Simulation summary

An In atom (bonded to 5 O; 3.66 Å from the defect) at an O vacancy holding one H (charge +1; as H on metal; the missing O was bonded to 2 In and 1 Ga; nearest metals Ga at 1.9 Å, In at 2.1 Å, In at 2.5 Å, Ga at 3.3 Å and In at 3.7 Å) in amorphous InGaZnO₄ with a low mass density of 4.75 g cm⁻³ was studied in DFT-r2SCAN (remark: not checked against measurements; a learned potential made the glass; without the cell's charged background, about 0.2 eV higher per unit of positive charge; with the core hole its sign may differ), where its initial-state ΔBE(In 1s) vs. the In mean in the defect-free film equals -0.05 eV and its change in the atom's initial-state In 1s binding energy on introducing the defect equals 0.15 eV.